compound, symmetry, method, remark, result
BaCaLa2Rh, P4/mmm, DFT (r2SCAN), -, "electrons per atom (filled shells, Rh 4d) 8.4; band centre from the Fermi level (filled shells, Rh 4d) -2.69 eV"
Cl6FeRbRu, "C2, No. 5", r2SCAN+U+rVV10, -, magnetisation 0.23 T
MnPSe4, "C2/m, No. 12", r2SCAN+rVV10, "metallic, and in good metals electrons carry most of the heat", bulk over shear modulus 1.71; longitudinal sound speed 3.64 km/s; transverse sound speed 2.08 km/s; mean sound speed 2.31 km/s; Debye temperature 249 K; minimum lattice thermal conductivity 0.57 W/(m K)
O5SiSrZr, "C2/c, No. 15", hybrid DFT (HSE06), -, calculated least direct gap 6.14 eV; calculated band gap with spin-orbit coupling 6.10 eV
GeMg4Sn3Sr2, "P-4m2, No. 115", DFT (r2SCAN), -, states at Fermi level with spin-orbit coupling 0.24 per eV per atom
C3Ga3Hf2Zr4, "C2/c, No. 15", DFT (r2SCAN), -, states at the Fermi level 0.30 per eV per atom
C11H16BrClNOPt, "P-1, No. 2", r2SCAN+rVV10 shifted to the HSE06 gap, -, refractive index at long wavelengths 1.80; electronic permittivity 3.25; refractive index at 589 nm 1.85; birefringence at long wavelengths 0.148; birefringence at 589 nm 0.166; Abbe number 25
MnO5Sr2Y, "Cmc21, No. 36", hybrid DFT (HSE06), -, calculated band gap 3.20 eV
CuMoPt2, "Pmmm, No. 47", DFT (r2SCAN), -, nearest neighbours (Pt–Pt) 2.69 Å; nearest neighbours (Mo–Cu) 2.71 Å
Tl2CO3 (dithallium carbonate), "C2/m, No. 12", r2SCAN+rVV10, -, hole mass (at 7° from c) 0.99 m_e; hole mass (along b) 1.0 m_e; hole mass (at 7° from the normal to the bc plane) 2.9 m_e
CoCu, R-3m, DFT (r2SCAN), -, formation energy 0.07 eV per atom
Na3O6Te2Tl, "P-3, No. 147", DFT (r2SCAN), -, volume 17.3 Å³ per atom
Ba4CaCr4Cu2F28, "C2, No. 5", r2SCAN+U shifted to the HSE06 gap, -, refractive index at long wavelengths 1.89; electronic permittivity 3.57; refractive index at 589 nm 1.32; birefringence at long wavelengths 0.386; birefringence at 589 nm 0.578; onset of direct absorption at 1 per μm 1.38 eV
C6H10N4O6, "C2/c, No. 15", r2SCAN+rVV10 shifted to the HSE06 gap, -, onset of direct absorption at 1 per μm 5.20 eV; calculated onset above band gap 0.09 eV; onset of direct absorption at 10 per μm 5.68 eV; direct absorption at 589 nm 0.00 per μm; efficiency of an ideal solar cell 0.5 μm thick by direct absorption 0.0 %
CaCu2AgAl2, Cmmm, DFT (r2SCAN), -, reflectance (450 nm) 49 %; reflectance (550 nm) 60 %; reflectance (633 nm) 62 %; reflectance (650 nm) 63 %
NbTe4Ti, "C2/m, No. 12", r2SCAN+rVV10, -, interband ε2 (3 eV) 8.9; interband ε2 (5 eV) 7.5